crystal; case; functional; remark; transition state energy E_TS (referenced to the free gas and pristine glass) [eV]; transition-state energy above the molecule's lowest state beside the bond [eV]
bond-switching model of amorphous SiO2 at normal density; reaction Si-O + H2 → Si-H + H-O of one molecule with one Si-O bond, one bond chosen as representative, 1.61 Å long, coordination 4 O at the attacked Si and 2 Si at the leaving O, angle at that O 146°; PBE0-D3(BJ) on r2SCAN+rVV10 geometries; "barely checked against measurements; the glass is a bond-switching model; probably about 0.2 eV too low, to judge by coupled cluster on molecules"; 2.46; 2.40